| formula | symmetry | method | remark | result |
|---|---|---|---|---|
| Al4PAsSb2 | R3m | DFT (PBEsol) | without LO-TO splitting | ω_max(Γ) 415 cm-1 |
| AuHf4C2P | P-6m2 | DFT-LDA | - | electronic density of states near the Fermi level (within about 0.2 eV) 0.403 states/eV per atom |
| Co4WMoAl6 | I4/mmm | DFT (PBEsol) | - | ΔH_f -0.4 eV/atom |
| WGeSi | P4/mmm | PET-OMat-S (machine-learned potential) | - | arithmetic mean of the Voigt and Reuss shear moduli 142.8 GPa; E_Hill 342.5 GPa; C11 333.5 GPa; C12 133.2 GPa; C13 85.72 GPa; C33 435.5 GPa |